Simulation summary

Formula, Space group, Case, Method, Remark, Result, experiment
the reaction SiHCl3* → SiCl3* + H* on Si-terminated tetragonal MoSi2(112) precovered with 12.1 O per nm², -, 1.24 nm² cell, RPBE//rev-vdW-DF2, "the surface itself rearranges; the layer rearranges into a lower form than its reference; the layer has a lower arrangement that the search missed; may include a further rebuilding of the surface; only an estimate, as no saddle converged", reverse activation barrier from the separately adsorbed products 1.53 eV, -
amorphous In-Ga-Zn oxide (In:Ga:Zn = 4:1:1), -, "In atom (bonded to 5 O and 1 H; to 5 O without the defect; 2.23 Å from the defect) at an O vacancy holding one H (charge -1; as H on metal; the missing O was bonded to 4 In; nearest metals In at 1.8 Å, In at 2.0 Å, In at 2.6 Å, In at 2.8 Å and In at 3.4 Å)", DFT-r2SCAN, "not checked against measurements; a learned potential made the glass; it may ionize in a larger cell; metals trap two of the electrons, and in HSE06 such forms are almost never as stable as charge +1; without the cell's charged background, about 0.2 eV higher per unit of positive charge; with the core hole its sign may differ", initial-state ΔBE(In 1s) vs. the In mean in the defect-free film 0.01 eV; initial-state In 1s core-level shift (CLS) from the same atom's binding energy in the pristine structure 0.15 eV, -
the reaction Ru(EtCp)* → Ru* + (EtCp)* on Ru(0001), -, -, harmonic transition-state theory on RPBE//rev-vdW-DF2, DFT didn't follow the whole path, "log10(k_1/s⁻¹), forward step, T = 200 °C -4.7; log10(k_1/s⁻¹), forward step, T = 300 °C -1.9; log10(k_1/s⁻¹), forward step, T = 400 °C 0.2; log10 of the backward rate constant in site⁻¹ s⁻¹ at 300 °C and unit coverages 5.3", -
"SiH3SiH2 on SiCl-covered, Si-terminated CoSi2(111) (SiCl coverage 5.4 nm⁻²)", -, 1.12 nm² cell, rev-vdW-DF2, -, "shortest Si-Co distance (adsorbate Si, surface Co) 2.36 Å; minimum Si-Si bond length between adsorbate and surface 2.79 Å; longest Si-H bond length in the adsorbate 1.51 Å; adsorbate Si–Si bond length 2.38 Å", -
reaction Al(CH3CH(CH2)CH3)3* + Ni(tmeda)Cl2* → Al(CH3CH(CH2)CH3)3Cl* + Ni(tmeda)Cl* on Al/Ni-terminated NiAl(110), -, tmeda: tetramethylethylenediamine, harmonic transition-state theory on r2SCAN+rVV10//rev-vdW-DF2, "the same calculation in rev-vdW-DF2 missed its lab check on barriers; only an estimate, as no saddle converged", log10 of the forward reaction rate per site in s⁻¹ at unit coverages and 200 °C 5.2; log10 of the forward reaction rate per site in s⁻¹ at unit coverages and 300 °C 6.2; log10 of the forward reaction rate per site in s⁻¹ at unit coverages and 400 °C 7.0; log10 of the backward rate constant in site⁻¹ s⁻¹ at 300 °C and unit coverages 3.1, -
the gas-phase reaction SeMe(SMe) → SeMe + SMe, -, -, a collision-limit estimate on PBE0-D3(BJ), not checked against measurements, upper limit of log10 k∞ (k∞ in s⁻¹) at 200 °C -8.3; upper limit of log10 k∞ (k∞ in s⁻¹) at 300 °C -3.8; upper limit of log10 k∞ (k∞ in s⁻¹) at 400 °C -0.6, -
H3PO4-promoted Si–N hydrolysis of the silicon nitride model cluster Si(NH2)2F-NH2 in water, -, "3 further explicit waters, etchant at 1 mol/L, associative path", PBE0-D3(BJ)/SMD//B3LYP-D4, this method missed its lab check, "Gibbs energy change ΔG for forming the prereaction complex from the separated reactants at 25 °C -1.7 kJ mol⁻¹; G(TS1) − G(separated reactants) for Si–O formation at 25 °C 13.0 kJ mol⁻¹; free-energy difference at 25 °C (first intermediate, an adduct, minus separated reactants) -12.1 kJ mol⁻¹; Gibbs free energy of the second intermediate (adduct) relative to the separated reactants at 25 °C -4.6 kJ mol⁻¹; free energy at 25 °C of the second activated complex (2 hydrogen transfers) relative to the sum of the individual reactant free energies -11.2 kJ mol⁻¹; relative Gibbs energy of intermediate 3 (adduct, 25 °C, separated reactants = 0) -74.7 kJ mol⁻¹", -
"In-Ga-Zn oxide (amorphous, 2:1:2 metal atomic ratio)", -, "O atom (neighbours Zn at 1.88 Å (which has 4 O), Zn at 2.01 Å (4 O), In at 2.16 Å (4 O), In at 2.21 Å (5 O); 3.21 Å from the defect) at an O vacancy (charge +1; the missing O was bonded to 1 In, 1 Ga and 1 Zn; nearest metals In at 2.1 Å, Zn at 2.2 Å, Ga at 2.5 Å, Zn at 3.4 Å and Zn at 3.5 Å)", DFT-r2SCAN, a learned potential made the glass; it may ionize in a larger cell; this form is never the stable one in HSE06, s-channel spin population in the atom's projector augmented-wave sphere 0.008 electrons; p-electron spin moment of the atom within its PAW sphere 0.045 electrons, -
α-cristobalite SiO2(101) with 4.9 single silanols per nm², -, "band of the Si-O stretch of OH bonded to Hf and Si (mixed with the motion of the slab's own bonds; one mode per cell) at the reacting site after the step Hf-O-H* + ZrCl4 → Hf-O-ZrCl3* + HCl (earlier: HfCl4 binds at O-H and loses Cl as HCl, then H2O replaces the grafted group's Cl with OH, releasing HCl (three times)), 1.6 nm² cell", r2SCAN+rVV10, "such values missed their lab check in r2SCAN+rVV10; the product may have lower forms; less sure, as it couples to atoms that were held", harmonic frequency 818 1/cm; harmonic wavenumber after deuteration (H → D) 790 1/cm, -
a-TiO2 (4.1 OH/nm²), -, "reaction O-H* + HfCl4 → O-HfCl3* + HCl at a full inhibitor layer of (dimethylamino)trimethylsilane (bound by SiMe3(NMe2) + H* → SiC3H9* + C2H7N; 3.4 per nm²), less one molecule per cell,, 1.46 nm² cell, gas at 10 Pa", transition-state theory on r2SCAN+rVV10, not checked against measurements; one patch of a glass that a learned potential made; with estimated vibrations, Arrhenius activation energy for reaction from the adsorbed state (250 °C) 0.94 eV; log10(ν / s⁻¹) of the reaction out of the adsorbed state at 250 °C 13.1; log10 of the forward rate constant from the adsorbed state (s⁻¹) at 250 °C 4.1; log10 of the backward rate constant (s⁻¹) at 250 °C 10.3; log10 of the reaction probability at 250 °C 0.0, -
diamond cubic Si, Fd-3m, "Ag on Si's site, net spin 1 μB at charge 0 and 2 μB at charge -1", DFT-r2SCAN, the spin is unsure; this method missed its lab check, (0/-) level relative to the valence band maximum 0.48 eV; (0/-) level's depth below the conduction band minimum 0.30 eV, "Si (Fd-3m): defect level above the valence band = 0.34 eV (for Ag, 300 K, acceptor), defect level below the conduction band = 0.54 eV (for Ag, acceptor, substitutional Ag, DLTS)"
AlH2⁺ + SH + 2e⁻ channel in electron ionization of gas-phase AlH2(SH), -, -, B2GP-PLYP-D3(BJ)//ωB97X-D3(BJ), not checked against measurements, thermodynamic threshold energy at 0 K 11.13 eV, -